Relaxed structures from a DFT study of these cases:
- Pd in place of one Co atom 0.7 Å below the Si-terminated CoSi2(111) surface
- Pd in place of one Co atom 3.8 Å below the Si-terminated CoSi2(111) surface

They can include metastable forms, forms that only their symmetry keeps from distorting, and reference structures, such as a clean host or a free molecule. Many lattices were held, and may come from another functional. Learned potentials proposed many of the starting structures, and made any amorphous part.

A slab (15 Co, 1 Pd and 32 Si atoms), relaxed in rev-vdW-DF2 with the first 12 atoms held:
48
Lattice="7.5604 0 0 -3.7802 6.5475 0 0 0 24.3" pbc="T T F"
Si 0 2.183 5.5
Si 3.78 2.183 5.5
Si -1.89 5.456 5.5
Si 1.89 5.456 5.5
Co 1.89 1.091 6.272
Co 5.67 1.091 6.272
Co 0 4.365 6.272
Co 3.78 4.365 6.272
Si 0 0 7.043
Si 3.78 0 7.043
Si -1.89 3.274 7.043
Si 1.89 3.274 7.043
Si 1.89 1.093 8.565
Si 5.67 1.091 8.567
Si 0.002 4.364 8.565
Si 3.778 4.364 8.565
Co 0 0 9.356
Co 3.78 0 9.356
Co -1.89 3.274 9.356
Co 1.89 3.274 9.378
Si -0.002 2.181 10.144
Si 3.782 2.181 10.144
Si -1.89 5.456 10.119
Si 1.89 5.459 10.144
Si 3.782 0.001 11.662
Si 7.559 0.001 11.662
Si 1.889 3.274 11.689
Si 5.67 3.271 11.662
Co -1.891 5.456 12.432
Co -0.013 2.175 12.462
Co 3.792 2.175 12.462
Co 1.89 5.471 12.462
Si 1.889 1.086 13.232
Si 5.669 1.091 13.234
Si -0.006 4.368 13.232
Si 3.784 4.368 13.232
Si 0.063 2.22 14.748
Si 3.715 2.22 14.748
Si 1.889 5.382 14.748
Si -1.892 5.457 14.731
Co 1.889 1.095 15.557
Co 0.001 4.364 15.557
Co 3.776 4.364 15.557
Pd 5.67 1.091 15.806
Si 1.889 3.274 16.251
Si -1.891 3.464 16.357
Si -3.616 6.453 16.358
Si -0.166 6.453 16.357

A slab (15 Co, 1 Pd and 32 Si atoms), relaxed in rev-vdW-DF2 with the first 12 atoms held:
48
Lattice="7.5604 0 0 -3.7802 6.5475 0 0 0 24.3" pbc="T T F"
Si 0 2.183 5.5
Si 3.78 2.183 5.5
Si -1.89 5.456 5.5
Si 1.89 5.456 5.5
Co 1.89 1.091 6.272
Co 5.67 1.091 6.272
Co 0 4.365 6.272
Co 3.78 4.365 6.272
Si 0 0 7.043
Si 3.78 0 7.043
Si -1.89 3.274 7.043
Si 1.89 3.274 7.043
Si 1.89 1.092 8.564
Si 5.67 1.099 8.558
Si -0.007 4.362 8.558
Si 3.786 4.362 8.558
Co 0.003 0.002 9.371
Co 3.777 0.002 9.371
Co -1.89 3.274 9.379
Co 1.89 3.271 9.371
Si 1.89 5.457 10.014
Si -0.007 2.187 10.151
Si 3.787 2.187 10.151
Si -1.89 5.449 10.151
Si 0.107 0.063 11.658
Si 3.671 0.063 11.658
Si 1.889 3.151 11.658
Si -1.891 3.274 11.679
Co 0 2.183 12.49
Co 3.778 2.183 12.491
Co -1.891 5.458 12.491
Pd 1.889 5.458 12.503
Si 1.89 1.092 13.326
Si 5.67 1.223 13.351
Si -0.114 4.301 13.351
Si 3.892 4.301 13.352
Si 0.009 2.177 14.846
Si 3.771 2.177 14.846
Si -1.891 5.467 14.846
Si 1.89 5.455 15.011
Co 1.89 1.091 15.629
Co 5.67 1.102 15.626
Co -0.01 4.359 15.627
Co 3.789 4.36 15.627
Si 0.009 0.005 16.33
Si 3.771 0.005 16.33
Si 1.89 3.264 16.331
Si 5.67 3.273 16.328
